DFT results

- Cu3GeSe4 [Pmn21, orthorhombic], neutral Cu vacancy defect: r2SCAN meta-GGA total magnetic moment difference (cell with one vacancy minus perfect cell) 0.00 μB
- SnAc2I2 [R-3m, rhombohedral]: r²SCAN+rVV10 magnetization M 0.0 μB/atom
- CrYTeO6 [P-31c, trigonal]: r²SCAN+U shear modulus μ 80 GPa, Young's modulus E 205 GPa
- CeB4 [P4/mbm, tetragonal]: r²SCAN+rVV10 theoretical band gap 0.0 eV
- orthorhombic Ba2SiO4: r²SCAN+rVV10 mass per unit volume 5.53 g/cm³, energy above the convex hull of competing phases -83 meV per atom, atomisation energy per atom 6.28 eV atom⁻¹ [experimental value: density 5.48 g/cm³ (Eu2+-activated phosphor)]
- B2 NiMn [Pm-3m, cubic], C interstitial defect: r2SCAN meta-GGA binding energy of a single interstitial C atom -1.50 eV, change in cell volume induced by one extra carbon atom 6.2 Å³, C-induced change in net cell magnetic moment (one atom added) -3.38 μB
- (2 1 1)-oriented Ga2Th3 surface [P4/mbm, tetragonal]: r2SCAN meta-GGA E_surf 1.2 J/m^2
- Hf7CaSrO16 [R3, rhombohedral]: HSE06 hybrid DFT theoretical band gap 6.1 eV
- Sn5Se7 [C2/m, monoclinic]: r2SCAN meta-GGA ΔHf -0.4 eV atom⁻¹
- InN, treated as non-magnetic: r2SCAN meta-GGA theoretical direct band gap 0.07 eV [experimental value: InN (wurtzite, P63mc): band gap 0.69 eV (298 K)]
- Sn2CuSb3 [P-3m1, trigonal]: r²SCAN+rVV10 magnetization M 0.0 μB/atom
- Bi3GeS6 [Cmc21, orthorhombic]: r²SCAN+rVV10 bulk modulus K 53 GPa